First-principles data

formula & space group & system & theory & E_vac − E_VBM [eV] \\
\hline
SnPtSe4 & Imma & (110)-oriented surface, film 8.2 angstroms in thickness & DFT-r2SCAN & 5.7 \\